At the optB88-vdW//rev-vdW-DF2 level, Pt(cyclo[CCHCHCHCH]) adsorbed on Si-terminated PtSi(011) (axes b < a < c) (remark: the same calculation in rev-vdW-DF2 missed its lab check) shows a formation energy (reference species: Pt(s), CH4(g), H2(g)) of 5.29 eV.

At the DFT (r2SCAN) level, V_O near the Al2O3/4H-SiC(0001) interface (3.4 Å into the amorphous Al2O3 from interface 1, the Si face, (0001), of 4H-SiC against Al2O3, at a site bonded to 3 Al, Fermi level at the VBM of 4H-SiC, against O2 molecules) (remark: one site in one model; not checked against measurements) shows a formation energy, charge state 0 of 7.03 eV.